DFT results

Within DFT-r2SCAN, TlOsHf$_2$ in P4/mmm, no. 123 is found to have a magnetic moment of 0.00 μB/atom.

Within r²SCAN (on a learned potential's structures, which DFT didn't relax again where its forces were small, with any size correction from that potential's own relaxations), Ca3Ga2Te2O12 in I-42d is found to have a migration barrier for interstitial Cu along the easiest path of 1.88 eV.